First-principles data

Compound; System; Functional; Interatomic distance of the newly created Ge-Cl bond in the reaction product [Å]
Ge(100)-(2×1):H, one H per surface dimer atom; reaction Ge-H* + SiH2Cl2 → Ge-Cl* + SiH3Cl (ligand's swap with surface hydrogen), 1.28 nm² slab cell; r2SCAN+rVV10; 2.19